{"compound": "reaction Cu(OH)(g) + e⁻ → Cu⁺(g) + OH(g) + 2e⁻", "method": "CCSD(T)//ωB97X-D3(BJ)", "remark": "not checked against measurements", "thermochemical threshold at 0 K [eV]": 10.99}
{"compound": "(104)[010] symmetric tilt grain boundary in WSi2 with the C11b structure", "method": "r²SCAN", "remark": "not checked against measurements", "grain-boundary energy, γGB [J m⁻²]": 1.870, "GB excess volume per unit area [Å]": 0.22}
{"compound": "rutile TiO2", "system": "bromine-for-oxygen substitution", "method": "HSE06", "remark": "the host's gap is unsure; this method missed its lab check", "(0/+1) level relative to the valence band maximum [eV]": 3.23, "(0/+1) level's depth below the conduction band minimum [eV]": 0.18}
{"compound": "adsorbate-free Ir (111) facet", "system": "C atom (bonded to 3 H, and to Ir of the surface) of intact adsorbed CH3, at a coverage of 0.98/nm²", "method": "PBEsol ΔSCF on r2SCAN+rVV10 geometries", "C 1s BE (vs. EF, one-point calibration to experiment) [eV]": 282.65}
{"compound": "cyclo[CH2CH2CH2CH2CH] adsorbed on Mo/Si-terminated tetragonal MoSi2(110)", "method": "rev-vdW-DF2", "remark": "this method missed its lab check", "ΔEf [CH4(g)/H2(g) reference] [eV]": 3.41}
{"compound": "surface-bound SiBr2Cl on silicon-terminated NbSi2(10-12)", "method": "RPBE//rev-vdW-DF2", "remark": "the same calculation in rev-vdW-DF2 missed its lab check; some starts fell apart, so it may be short-lived", "formation energy referenced to gas-phase HCl, SiH4, HBr and H2 [eV]": -2.19}
{"compound": "amorphous In-Ga-Zn-O (In:Ga:Zn = 3:1:2)", "system": "O atom (neighbours Ga at 1.86 Å (which has 4 O), Zn at 1.86 Å (4 O), In at 2.18 Å (6 O)), defect-free, melt-quenched sample 6", "method": "LAK ΔSCF on r2SCAN geometries", "remark": "not checked against measurements; a learned potential made the glass", "O 1s core-level shift (CLS) from the mean O binding energy in the pristine film [eV]": 0.05}
{"compound": "the gas-phase addition MoOF4 + H2O → Mo(OH)2F4", "method": "r2SCAN-D4//ωB97X-D3(BJ)", "remark": "not checked against measurements", "activation enthalpy at 298 K relative to the separated reactants on the singlet surface [kJ mol⁻¹]": 78.6}
{"compound": "an O vacancy near the interface of amorphous Al2O3 on amorphous In3GaZn2O8", "system": "2.8 Å into the amorphous In3GaZn2O8 from interface 2, at a site bonded to 1 Ga + 1 In + 1 Zn, Fermi level at the VBM of amorphous In3GaZn2O8, against O2 molecules", "method": "r²SCAN", "remark": "one site in one model; includes a wider rearrangement of the stack; not converged with the cell's size; a lower structure may be missing; not checked against measurements", "E_f (q = +2) [eV]": 0.09}
{"compound": "freestanding ZrO2 membrane with (011) faces and 8 cation layers, derived from the polar oIII polymorph (Pca2_1)", "system": "polar along c, each face carrying 4 H2O per 38 Å² surface cell", "method": "PBEsol on r2SCAN+rVV10 geometries", "remark": "the same calculation in r2SCAN+rVV10 missed its lab check; includes the effect of the field from its faces' net charge; rough, as the bare film leaves this phase", "adsorption energy per H2O relative to the bare film (negative if favorable) [eV]": -0.956}
{"compound": "B3-type AlN with Yb at 25% cation-site occupancy", "system": "zero pressure, one Al36Yb12N48 SQS", "method": "r²SCAN", "remark": "not checked against measurements", "lattice parameter a [Å]": 4.563}
{"compound": "bare W(110)", "system": "reaction [C4H3N]H* + HfCp(NMe2)3 → [C4H3N]Hf(C5H5)(NMe2)2* + HNMe2 (HfCp(NMe2)3 = (cyclopentadienyl)tris(dimethylamido)hafnium) at a full inhibitor layer of pyrrole (bound by pyrrole → C4H4N* + ½ H2; 4.7 per nm²), 1.48 nm² cell", "method": "r2SCAN+rVV10", "remark": "an unconfirmed saddle", "Bader net atomic charge of the reacting H at the saddle point [e]": 0.47, "Bader net atomic charge of the reacting Hf at the saddle point [e]": 2.33}